| Crystal | Space group | Case | Functional | Remark | Result |
|---|---|---|---|---|---|
| zirconium selenide ZrSe | P6̄2m | - | MS0 | - | electronic density of states near the Fermi level (within about 0.2 eV) 0.300 states/eV per atom |
| La₃GeN | Pm3̄m | - | DFT-HSE06 | - | electronic density of states near the Fermi level (within about 0.2 eV) 0.478 states/eV per atom |
| WNb2MoAs4 | Pmm2 | - | DFT (LDA) | - | electronic density of states near the Fermi level (within about 0.2 eV) 0.479 states/eV per atom |
| MnFe2Si | Fm-3m | -2% biaxial strain in the (001) plane | DFT-PBEsol | - | electronic density of states near the Fermi level (within about 0.2 eV) 0.844 states/eV per atom; avg. Fermi velocity v_F 1.405 10⁵ m/s; spin polarisation near the Fermi level 95.92 %; highest spin magnetic moment among all atomic sites 2.356 Bohr magnetons; MAE per atom (> 0 for easy axis) -0.012 meV atom⁻¹; magneto-crystalline anisotropy energy (MAE) per volume (positive values favour an easy axis) -0.185 MJ/m³ |
| Mo₂Co₃Al intermetallic | P4/mmm | - | vdW-DF3-opt2 | - | electronic density of states near the Fermi level (within about 0.2 eV) 0.517 states/eV per atom |
| hcp cadmium | - | - | DFT-r2SCAN | doubtful | electronic density of states near the Fermi level (within about 0.2 eV) 0.260 states/eV per atom; avg. Fermi velocity v_F 12.67 10⁵ m/s |
| lithium titanium zirconium oxide LiTiZr₂O₆ | I4/m | - | v2-sregTM | - | electronic density of states near the Fermi level (within about 0.2 eV) 0.287 states/eV per atom |
| rhodium cobalt selenide Rh₂CoSe₆ | C2/m | - | DFT-r2SCAN | - | electronic density of states near the Fermi level (within about 0.2 eV) 0.274 states/eV per atom |
| Sc₅Co₄In intermetallic | P4/mmm | - | vdW-DF-cx | doubtful | electronic density of states near the Fermi level (within about 0.2 eV) 0.508 states/eV per atom; spin polarisation near the Fermi level 26.31 % |
| Zr₃MoCo₂Cu₂ intermetallic | P4mm | on the lattice of Ti3MoCo2Cu2 | DFT-r2SCAN | - | electronic density of states near the Fermi level (within about 0.2 eV) 0.554 states/eV per atom; modulus of rigidity (Hill average) 70.45 GPa; Hill Young's modulus E_H 194.7 GPa; single-crystal elastic constant C11 395.1 GPa; single-crystal elastic constant C12 187.4 GPa; single-crystal elastic constant C13 244.9 GPa |
| barium nickel silicide BaNi₂Si | R3m | - | DFT-HSE06 | - | electronic density of states near the Fermi level (within about 0.2 eV) 0.635 states/eV per atom |
| yttrium scandium oxide Y₆Sc₂O | Fm3̄m | - | LAK | - | electronic density of states near the Fermi level (within about 0.2 eV) 1.477 states/eV per atom |
| scandium indium sulfide Sc₂InS | R3̄m | +3% uniaxial strain along [1-100] | DFT-r2SCAN | - | electronic density of states near the Fermi level (within about 0.2 eV) 0.484 states/eV per atom; avg. Fermi velocity v_F 4.001 10⁵ m/s; strain energy E_s 5.348 meV atom⁻¹; applied uniaxial stress (σ > 0 for tension) 2.720 GPa |
| TaTi₃C₂Si₂ | Pmm2 | at 9 GPa | OFR2 | doubtful: the average over energy may be far from the value at the Fermi level itself, and can even change the other way | electronic density of states near the Fermi level (within about 0.2 eV) 0.504 states/eV per atom |
| magnesium palladium boride Mg₂Pd₆B | Fm3̄m | - | rev-vdW-DF2 | - | electronic density of states near the Fermi level (within about 0.2 eV) 0.338 states/eV per atom |
| molybdenum aluminum silicide Mo₆AlSi | P4/mmm | - | DFT-r2SCAN | - | electronic density of states near the Fermi level (within about 0.2 eV) 0.755 states/eV per atom |